Simulation summary

crystal; system; method; remark; result
one HF molecule on free-standing monolayer h-BN with a triangular nine-atom hole (six B and three N) whose 9 rim atoms each carry one H; TS geometry for crossing the membrane; r2SCAN+rVV10; "a lower path may be missing; within the noise"; "4th largest harmonic eigenfrequency of the guest with the host lattice fixed 49 1/cm; 5th largest harmonic eigenfrequency of the guest with the host lattice fixed 32 1/cm"
reaction Al(C2H5)2(MeCp)* → Al(C2H5)2* + (MeCp)* on Al/Sc-terminated Al3Sc(111); -; r2SCAN+rVV10//rev-vdW-DF2; the same calculation in rev-vdW-DF2 missed its lab check; "ETS − EIS, with the adsorbed reactant as initial state 0.18 eV; saddle-point energy with respect to the gaseous reactant -1.47 eV"
a parallel bilayer of H-MoTe2 sliding from AbA BcB to AbA CaC stacking; at +1% biaxial strain, sites lettered from the bottom, anions in capitals; r2SCAN+rVV10; not checked against measurements; "shear-type domain boundary energy (Frenkel-Kontorova) 0.822 eV/nm; tensile domain-wall energy per unit length in the FK model 1.330 eV/nm; FK-model width of a tensile domain boundary 5.65 nm"
missing oxygen atom in an amorphous InGaZnO4 network quenched at 3 K/ps; simulation cell of 168 atoms, sample ID 2, Fermi level at the conduction band bottom, energies vs. ½O2; HISS; "a learned potential made the glass; not checked against measurements"; "formation energy E^f[X^q] of the lowest-energy site, q = +2 3.23 eV; formation energy E^f[X^q] of the lowest-energy site, q = 0 3.30 eV"
gas-phase reaction WO2 → WO + O; -; CCSD(T)//PBE0-D3(BJ); "not checked against measurements; spin-orbit coupling is treated only roughly; a ground state's spin is unsure"; reaction enthalpy for bond cleavage at 298 K 659.2 kJ mol⁻¹
dissociative electron ionization of gaseous (CuCl)2 to CuCl⁺, neutral CuCl and 2 electrons; -; ωB97M-V//ωB97X-D3(BJ); not checked against measurements; minimum energy thermochemically required for the reaction at 0 K 12.22 eV
glassy Zn2SiO4; reaction Si-O + HF → Si-F + H-O of one molecule with one Si-O bond, at one 1.6 Å bond between the attacked Si (bonded to 4 O) and the leaving O (bonded to 1 Si and 1 Zn, bond angle 109°), selected for its low transition state; PBE0-D3(BJ) on r2SCAN+rVV10 geometries; a learned potential made the glass; "calculated Γ-point band gap of the cell before the molecule is introduced 4.84 eV; calculated zone-centre energy gap of the cell at the product geometry 4.91 eV"
the reaction RuO(cymene)* → Ru(cymene)* + O* on Ru(0001); cymene: p-cymene; rev-vdW-DF2; -; "Ru-O bond length in the transition state (breaking bond) 2.50 angstrom; absolute value of the transition-state imaginary frequency, frozen slab 91 1/cm; Bader charge on the adsorbate in the transition state (net) -0.45 e; ZPE correction to the forward barrier -0.03 eV"
aqueous half-reaction [WO(OH)3(H2O)2] + e⁻ ⇌ [W(OH)5(H2O)]⁻; -; LC-ωPBE-D3(BJ)/SMD//B3LYP-D4 with no outer waters and a literature proton hydration energy; "the same calculation in ωB97M-V/SMD missed its lab check; the method's mean absolute error on like measurements is 0.44 V"; standard half-cell reduction potential versus SHE -1.44 V
amorphous In-Ga-Zn oxide (In:Ga:Zn = 10:1:1); "O atom (bonded to 4 In; 3.06 Å from the defect) at an O vacancy holding one H (charge +1; as H on metal; the missing O was bonded to 3 In; nearest metals In at 2.0 Å, In at 2.3 Å, In at 2.4 Å, In at 3.1 Å and In at 3.6 Å)"; DFT-r2SCAN; "such values missed their lab check; a learned potential made the glass; the sign means little, as η is near 1"; "¹⁷O quadrupole coupling constant (C_Q) -2.65 MHz; electric-field-gradient (EFG) asymmetry η 0.92"
otherwise clean Si(001)-2×1, with one Sn atom as the first atom's partner in its dimer; reaction Cl* + H* → HCl(g) (recombinative desorption) at neighbouring atoms of two dimers in one row (Si-Cl and Si-H), 2.36 nm² cell; HSE06-D3(BJ)//r2SCAN+rVV10; not checked against measurements; overall reaction energy, products separated 2.63 eV
(0001)-oriented wurtzite AlN between short-circuited cobalt-terminated CoSi2(001) electrodes; 8 cation planes thick, fluorite-type CoSi2 strained to fit the film, abrupt single-domain model, planes counted from the interface that the polarization points away from; r2SCAN+rVV10; "not checked against measurements; an electrode reconstructed"; "mean net Bader charge on the cations of cation layer 1 2.40 e; mean net Bader charge on the cations of cation layer 2 2.40 e; mean net Bader charge on the cations of cation layer 3 2.40 e; mean net Bader charge on the cations of cation layer 4 2.40 e; mean net Bader charge on the cations of cation layer 5 2.40 e; mean net Bader charge on the cations of cation layer 6 2.40 e"